Calculated properties

CaIn2SnO6 [R3], +1.5% biaxial strain in the (10-10) plane; DFT (PBEsol); atomic volume 13.2 A^3/atom